{"formula": "In2SeS2", "sg": "I41md", "xc": "HSE06", "ΔE_f [eV atom⁻¹]": -0.65}
{"formula": "Mn11Pd21", "sg": "P4/mmm", "xc": "PBEsol", "ΔE_f [eV atom⁻¹]": -0.18}